[r2SCAN] monoclinic Rb5Li6B11O22 (space group C2): shear modulus of elasticity = 23.9 GPa, elastic modulus = 61.7 GPa, Poisson's ratio (μ) = 0.29, ρ = 2.87 g/cm3, bulk modulus under hydrostatic loading = 46.5 GPa, universal anisotropy factor AU = 0.97